Computed values

| crystal | symmetry | system | theory | remark | result |
|---|---|---|---|---|---|
| diamond cubic Si | #227 | B interstitial (B(i)), spin-polarized, total moment 1 μB at charge state 0 and 0 μB at charge state -1 | DFT (r2SCAN) | one charge is never the lowest (negative U); such values missed their lab check | 0 K emission peak width (FWHM) for capture of a VBM hole by the -1 charge state 0.15 eV |
| monoclinic HfO2 | P21/c | Os on Hf's site, net spin 2 μB at charge 0 and 1 μB at charge -1 | hybrid DFT (HSE06) | the host also self-traps holes; such values missed their lab check | 0 K emission peak width (FWHM) for capture of a VBM hole by the -1 charge state 0.51 eV |
| beta-Si3N4 | #176 | H-O pair (H(i)–O(i)), overall spin moment 1 μB when the defect charge is -2, 0 μB when it is -3, metastable arrangement when it is -3 | DD-r2SCAN | one charge is never the lowest (negative U); the pair isn't bound at some charges; such values missed their lab check | 0 K emission peak width (FWHM) for capture of a VBM hole by the -3 charge state 0.81 eV |
| 4H-SiC | - | Be replacing C (Be(C)), at the k site of C, total magnetic moment 3 μ_B for q = +1 and 2 μ_B for q = 0 | HISS | one charge is never the lowest (negative U); the same atoms are lower as another defect; the spin is unsure; such values missed their lab check | photoluminescence linewidth at 0 K for recombination of a conduction-band electron with the defect in charge state +1 0.45 eV; 0 K emission peak width (FWHM) for capture of a VBM hole by the 0 charge state 0.43 eV |
| alpha-quartz SiO2 | #154 | Te replacing O (Te(O)), overall spin moment 2 μB when the defect charge is +2, 1 μB when it is +1, metastable arrangement when it is +1 | HISS | such values missed their lab check | photoluminescence linewidth at 0 K for recombination of a conduction-band electron with the defect in charge state +2 0.56 eV; 0 K emission peak width (FWHM) for capture of a VBM hole by the +1 charge state 0.56 eV |
| wurtzite GaN | #186 | Sn-vacancy pair (Sn(Ga)–V(Ga)), spin-polarized, total moment 3 μB at charge state +1 and 2 μB at charge state 0 | hybrid DFT (HSE06) | the spin is unsure; such values missed their lab check | photoluminescence linewidth at 0 K for recombination of a conduction-band electron with the defect in charge state +1 0.34 eV |